PBE gives a (10-10)-cut slab of TaN (ca. 8 Å thick, outermost tantalum exchanged for vanadium) an E_vac − E_F of 3.80 eV.
PBE gives the (110) surface of CoAuSb4 [No. 10] (9.5 Å thick layer) an E_vac − E_F of 4.40 eV.
r²SCAN+rVV10 predicts that a sheet of NbSSe [R3m] (2 layers) (remark: doubtful) has an E_vac − E_F of 6.05 eV.
PBEsol predicts that the (001) surface of CuZnS4 [No. 14] (5.9 Å thick layer) has an E_vac − E_F of 5.34 eV.
optB88-vdW predicts that a (11-20)-cut slab of CoPt (~8 Å slab cut parallel to the {110} planes of the cubic parent structure) has an E_vac − E_F of 4.77 eV.
r2SCAN predicts that the (100) surface of PdNiSi2 [No. 31] (6.8 Å thick layer) has an E_vac − E_F of 4.67 eV.
optB86b-vdW predicts that the (110) surface of NiCuAl2 [P4/mmm] (4.1 Å film) has an E_vac − E_F of 4.82 eV.
r2SCAN gives the (100) surface of ordered LaNiGa1.5Al0.5 [No. 65] (6.4 Å thick layer) an E_vac − E_F of 3.71 eV.